Computed values

At the GGA-PBEsol level, the (101) surface of Na2Au (space group I4/mcm) (8.8 Å film) shows a γ_surf of 0.41 J m-2.
At the SCAN level, the (11-20) surface of Mg2CdZnO4 (space group P3m1) (8.4 Å film) (remark: doubtful: it includes the strain energy of another functional's geometry) shows a γ_surf of 1.14 J m-2.
According to MACE-MPA-0 (machine-learned potential), the (010) surface plane of scandium indium nitride (ScInN₂) (space group C2/m) (slab thickness = 4.8 Å) has a γ_surf of 2.00 J m-2.
At the r²SCAN level, the (100) surface plane of cobalt nickel silicide (Co₃Ni₂Si₁₀) (space group C2/m) (slab thickness = 10.8 Å) (remark: doubtful: it includes the strain energy of another functional's geometry) shows a γ_surf of 2.08 J m-2.
According to r²SCAN, the (11-20) surface of L11 NiCu (space group R-3m) (7.4 Å film) (remark: doubtful: it includes the strain energy of another functional's geometry) has a γ_surf of 2.18 J m-2.
According to GGA-PBE, the (110) surface of CdHgS2 (space group Pmn21) (14.6 Å film) has a γ_surf of 0.24 J m-2.
According to LDA, the NaCl-type lithium fluoride (001) surface (slab thickness = 13.7 Å) has a γ_surf of 0.49 J m-2. In experiments on LiF (Fm-3m), the surface energy is 0.34 J/m² (single crystal).
At the WC level, the (0001) surface plane of Ru-Ir compound Ru₂Ir (space group P3̄m1) (slab thickness = 13.2 Å) (remark: doubtful: it includes the strain energy of another functional's geometry) shows a γ_surf of 3.16 J m-2.
According to LDA, the (112̄0) surface plane of gallium aluminum phosphide (GaAlP₂) (space group P3m1) (slab thickness = 5.8 Å) (remark: doubtful: it includes the strain energy of another functional's geometry) has a γ_surf of 1.05 J m-2.
At the LDA level, the (001) surface of rock-salt PbS (space group Fm-3m) (5.9 Å film) shows a γ_surf of 0.25 J m-2.
At the LAK level, the (112̄0) surface plane of indium aluminum nitride (InAlN₂) (space group R3m) (slab thickness = 9.9 Å) (remark: doubtful: it includes the strain energy of another functional's geometry) shows a γ_surf of 1.46 J m-2.
At the GGA-PBE level, the NiAs-type molybdenum mononitride (101̄0) surface (slab thickness = 10.0 Å) (remark: doubtful: it includes the strain energy of another functional's geometry) shows a γ_surf of 1.25 J m-2.
At the MACE-MPA-0 (machine-learned potential) level, the rock-salt indium mononitride (001) surface (space group Fm3̄m) (slab thickness = 11.8 Å) shows a γ_surf of 0.73 J m-2.
According to LDA, the fcc aluminium (311) surface (slab thickness = 6.1 Å) (remark: doubtful: it includes the strain energy of another functional's geometry) has a γ_surf of 1.21 J m-2. As measured, Al (fcc, Fm-3m) has a mean surface energy of 1.085 J/m² (polycrystal).
According to GGA-PBEsol, the cuprite red copper oxide (111) surface (slab thickness = 9.8 Å) has a γ_surf of 0.91 J m-2.
At the PW91 level, the Al₃P₂As (010) surface (space group Imm2) (slab thickness = 11.7 Å) (remark: doubtful: it includes the strain energy of another functional's geometry) shows a γ_surf of 0.94 J m-2.
According to GGA-PBE, the Al₂GaP₂As (100) surface (space group Imm2) (slab thickness = 11.7 Å) (remark: doubtful: it includes the strain energy of another functional's geometry) has a γ_surf of 0.78 J m-2.
At the GGA-PBEsol level, the (112̄0) surface plane of Hf-Zr compound HfZr (space group P6̄m2) (slab thickness = 9.5 Å) shows a γ_surf of 1.92 J m-2.
According to GGA-PBEsol, the WRhO₂S₂ (010) surface (space group Cmmm) (slab thickness = 16.0 Å) has a γ_surf of 0.79 J m-2.
At the r²SCAN level, the (100) surface of LaNiBN (space group P4/nmm) (7.5 Å film) (remark: doubtful: it includes the strain energy of another functional's geometry) shows a γ_surf of 1.67 J m-2.
According to GGA-PBEsol, the (112̄0) surface plane of MgGeN₂ (magnesium germanium nitride) (space group P3m1) (slab thickness = 16.0 Å) has a γ_surf of 1.10 J m-2.
According to EAM (force field), the (112̄0) surface plane of Au-Ag compound AuAg₃ (space group R3̄m) (slab thickness = 8.6 Å) has a γ_surf of 1.10 J m-2.
At the PW91 level, the hexagonal close-packed technetium (0001) surface (slab thickness = 13.2 Å) (remark: doubtful: it includes the strain energy of another functional's geometry) shows a γ_surf of 2.19 J m-2.
At the LDA level, the (010) surface of WP2 (space group Cmc21) (22.3 Å film) (remark: doubtful: it includes the strain energy of another functional's geometry) shows a γ_surf of 1.83 J m-2.